Compound  Symmetry  lab value  Theory  ΔEf [eV atom⁻¹]
BaLa₂Si₂₈N₄₀  P1  -  r2SCAN meta-GGA  -1.29
Nb₆AuBi  Pmma  -  r2SCAN meta-GGA  0.02
BaO  P63/mmc  BaO (NaCl type, Fm-3m): formation enthalpy -553.5 kJ/mol (298 K)  r2SCAN meta-GGA  -2.72
NaCaSnON  P6₃mc  -  r²SCAN+rVV10  -1.39
ZnHf₄S₈  F4̄3m  -  r2SCAN meta-GGA  -1.66
Ba₃Ag(PF₆)₈  F222  -  r2SCAN meta-GGA  -2.96
Mg₂Al₂Si₆C₇O₃  P3̄m1  -  r²SCAN+rVV10  -1.08
CoPd₂As₆  Pbca  -  r2SCAN meta-GGA  -0.28
BaScThZrN₄  P2/m  -  r2SCAN meta-GGA  -1.51
Ta₃Ru₈Al₃Sn₂  Pm3̄m  -  r²SCAN+rVV10  -0.64
Sn₆As₄OS  P1  -  r2SCAN meta-GGA  -0.23
ordered RuGe₀.₁₂₅Si₀.₈₇₅  Pm3̄m  -  r2SCAN meta-GGA  -0.59